Computed values

DFT-HSE06 gives wolframite InTaO4 (ε_biax = -0.5% in the (001) plane) a calculated band gap of 5.37 eV.